DFT results

| formula | symmetry | case | functional | remark | result |
|---|---|---|---|---|---|
| Cd3SSe2 | Cc | - | PBE+D3(BJ) | doubtful: it includes the strain energy of another functional's geometry | E_form -0.6 eV atom⁻¹ |
| titanium telluride TiTe2 | - | 2D sheet | DFT (PBEsol) | - | density of states within about 0.4 eV of the Fermi energy 0.499 states/eV per atom |
| Pd2Ni2SiGe3 | Pm | -1% biaxial strain in the (001) plane | DFT (PBEsol) | - | largest Pd–ligand distance in the first coordination shell 2.897 Å; out-of-plane strain normal to (001) 1.151 % |
| Co6TiSiGe5 | P6mm | - | DFT (PBEsol) | - | density of states within about 0.4 eV of the Fermi energy 0.778 states/eV per atom; spin polarization near the Fermi level -0.49 %; largest atomic spin magnetic moment 0.136 μ_B |
| ordered W0.75Mo0.25Si2 | P2/m | - | vdW-DF-cx | - | density of states within about 0.4 eV of the Fermi energy 0.117 states/eV per atom |
| 24R-ZnS | - | +3% biaxial strain in the (11-20) plane, other dimensions held | Stillinger-Weber (force field) | - | E_strained − E_unstrained 16.70 meV per atom; mean in-plane stress (negative in compression) 4.360 GPa |
| iron boride FeB4 | Pnnm | +1.5% biaxial strain in the (010) plane | vdW-DF-C09 | - | density of states within about 0.2 eV of the Fermi energy 0.316 states/eV per atom |
| platinum sulfide PtS2 | P-3m1 | - | PBE+D3(BJ) | - | minimum optical phonon frequency ω_min at the Γ point (imaginary modes negative) 294.0 cm⁻¹ |
| GaAl3As3Sb | Pmm2 | - | MACE-MPA-0 (machine-learned potential) | - | incompressibility 67 GPa |
| strontium lead tin oxide Sr6PbSnO2 | P4/mmm | +2% uniaxial strain along [100], other dimensions held | DFT-LDA | - | calculated energy gap 0.0 eV |
| B8N7P | Pm | -0.8% uniaxial strain along [010] | DFT (PBEsol) | - | largest P–ligand distance in the first coordination shell 1.844 Å; average lateral strain 0.100 % |
| ordered Mg0.5Zn0.5O | R3m | - | DFT (PBEsol) | without LO-TO splitting | highest Γ-point phonon frequency 539 cm⁻¹ |